First-principles data

| compound | case | functional | remark | thermodynamic charge-state transition energy (+3/+1) from the valence band top of GaN [eV] |
|---|---|---|---|---|
| N vacancy close to the GaN(11̄00)/SiO₂ interface | 3.3 Å deep in GaN, measured from interface 1, 4-fold coordinated by Ga | r²SCAN | one site in one model; the same calculation in HSE06 missed its lab check | 0.02 |